First-principles data

[HSEsol] CoAuIn [P3m1], (11-20) surface, 8.9 Å film (remark: doubtful: it includes the strain energy of another functional's geometry): surface energy per unit area = 1.0 J m-2
[HSE03] Hf3NZr6(110) [Cmc2_1, no. 36], 8.3 Å thick layer (remark: doubtful: it includes the strain energy of another functional's geometry): surface energy per unit area = 1.9 J m-2
[LDA] TiMoSn [I4/mmm], (110) surface, 8.9 Å film (remark: doubtful: it includes the strain energy of another functional's geometry): surface energy per unit area = 1.8 J m-2
[r2SCAN] Ca3GeIn3Pd2(10-10) [P-62m, no. 189], 13.1 Å thick layer: surface energy per unit area = 0.9 J m-2
[LDA] Fe2GaNi(100) [I4/mmm, no. 139], 5.2 Å thick layer (remark: doubtful: it includes the strain energy of another functional's geometry): surface energy per unit area = 2.8 J m-2
[vdW-DF-cx] Ti5VIr6 [Immm], (001) surface, 18.2 Å film (remark: doubtful: it includes the strain energy of another functional's geometry): surface energy per unit area = 3.2 J m-2
[r2SCAN] C3MoTi3(001) [Cmcm, no. 63], 10.7 Å thick layer: surface energy per unit area = 1.8 J m-2
[r2SCAN] AuBaGeIn2(100) [I4mm, no. 107], 7.0 Å thick layer: surface energy per unit area = 0.7 J m-2
[HSE06] arsenopyrite-type P2Rh(100), 15.8 Å thick layer (remark: doubtful: it includes the strain energy of another functional's geometry): surface energy per unit area = 1.3 J m-2
[vdW-DF3-opt2] RbBaBr3 [Pmmn], (100) surface, 4.9 Å film (remark: doubtful: it includes the strain energy of another functional's geometry): surface energy per unit area = 0.3 J m-2
[r2SCAN+D3(BJ)-ATM] FOV(001) [P4_12_12, no. 92], 7.6 Å thick layer: surface energy per unit area = 1.7 J m-2
[PET-MAD-S 1.6 (machine-learned potential)] InNZr2(11-20) [R-3m, no. 166], 9.8 Å thick layer: surface energy per unit area = 1.8 J m-2
[PBEsol] Co5NiRu(11-20) [R3m, no. 160], 6.3 Å thick layer: surface energy per unit area = 2.8 J m-2
[LDA] Ca2BiSb [R3m], (11-20) surface, 9.8 Å film (remark: doubtful: it includes the strain energy of another functional's geometry): surface energy per unit area = 0.7 J m-2
[WC] Al2SiS [I-42d], (110) surface, 7.8 Å film (remark: doubtful: it includes the strain energy of another functional's geometry): surface energy per unit area = 0.8 J m-2
[PBEsol] Ge4Ir2Pt(001) [C2/m, no. 12], 5.6 Å thick layer: surface energy per unit area = 1.5 J m-2
[PBEsol] Co4NiPd(010) [Amm2, no. 38], 5.1 Å thick layer: surface energy per unit area = 2.6 J m-2
[HISS] HgS3Te2Zn4(010) [Cm, no. 8], 4.1 Å thick layer (remark: doubtful: it includes the strain energy of another functional's geometry): surface energy per unit area = 0.2 J m-2
[PBEsol] CoSi2Ti3(100) [Pnnm, no. 58], 12.6 Å thick layer: surface energy per unit area = 2.5 J m-2
[r2SCAN] CrN2Nb2Ta(100) [P4/nmm, no. 129], 7.6 Å thick layer (remark: doubtful): surface energy per unit area = 2.6 J m-2
[r2SCAN] C4Sc2Ta3(001) [C2/m, no. 12], 6.9 Å thick layer: surface energy per unit area = 1.8 J m-2
[PBEsol] AsS2Sc3(10-10) [P-3m1, no. 164], 12.9 Å thick layer: surface energy per unit area = 1.4 J m-2
[LDA (VWN)] CrRh3(111) [Pm-3m, no. 221], 4.3 Å thick layer (remark: doubtful: it includes the strain energy of another functional's geometry): surface energy per unit area = 2.7 J m-2
[MACE-MPA-0 (machine-learned potential)] MnP-type SV(010), 9.5 Å thick layer: surface energy per unit area = 1.0 J m-2
[HSE12s] Ti2VMoC4 [R3m], (11-20) surface, 6.0 Å film (remark: doubtful: it includes the strain energy of another functional's geometry): surface energy per unit area = 3.3 J m-2
[PET-OMat-S (machine-learned potential)] CuNbSe2(11-20) [P6_3mc, no. 186], 7.0 Å thick layer: surface energy per unit area = 0.7 J m-2
[r2SCAN] Li4ZnN2 [R-3m], (11-20) surface, 3.6 Å film: surface energy per unit area = 0.8 J m-2
[MS-PBEl] ordered YTe0.5S0.5(11-20) [R3m, no. 160], 5.9 Å thick layer (remark: doubtful: it includes the strain energy of another functional's geometry): surface energy per unit area = 0.9 J m-2
[r2SCAN+rVV10] Ge2PtRh(010) [Pmn2_1, no. 31], 11.1 Å thick layer (remark: doubtful: it includes the strain energy of another functional's geometry): surface energy per unit area = 2.3 J m-2
[LDA] Zr3Ti2Zn [P4/mmm], (110) surface, 4.3 Å film (remark: doubtful: it includes the strain energy of another functional's geometry): surface energy per unit area = 1.6 J m-2
[r2SCAN+D3(BJ)] MgO3Zn2(10-10) [P-3m1, no. 164], 7.8 Å thick layer: surface energy per unit area = 2.6 J m-2
[r2SCAN] orthorhombic CKNS(010), 6.6 Å thick layer: surface energy per unit area = 0.2 J m-2